Calculated properties

AgMgF5 (space group C2/c, No. 15), gap: G0W0, wavelength: 589, thickness: 500; r²SCAN with independent particles and G0W0's gap; spread of the onset of absorption between polarisations: 0.13 eV; absorption coefficient at 589 nm: 0.00 per μm; electronic permittivity by independent particles: 2.65; Abbe number: 24.8